Simulation summary

Crystal; System; Functional; Remark; Site-projected s spin magnetisation (PAW sphere) [electrons]; Atomic p spin population (PAW sphere) [electrons]; Spin-up minus spin-down d occupation in the atom's PAW sphere [electrons]
amorphous InGaZnO4; "Ga atom (neighbours O at 1.79, 1.87 and 1.87 Å; nearest metal Zn at 2.76 Å; 1.72 Å from the defect) with the most spin in its sphere at an O vacancy (charge +1; the missing O was bonded to 2 Ga and 1 Zn; nearest metals Ga at 1.7 Å, Zn at 1.9 Å, In at 2.8 Å, Ga at 2.8 Å and In at 3.4 Å)"; LAK on r²SCAN geometries; "a learned potential made the glass; this form is never the stable one in HSE06"; 0.079; 0.110; 0.010